β-Si3N4(0001) surface with 6.0 NH2 and 6.0 NH groups per nm², surface N atom (bonded to 3 Si, and to Ru of the adsorbate; 1.1 Å below the adsorbate-free surface's top heavy atom) beside the adsorbed product of the step N-H* + Ru(EtCp)2 → N-Ru(EtCp)* + EtCpH, at a coverage of 0.67/nm²; r2SCAN+rVV10 (remark: the product may have lower forms); d_min(N–Si) 1.77 Å; longest N-Si bond distance 1.78 Å; interatomic distance of the N-Ru bond (substrate to adsorbate) 2.51 Å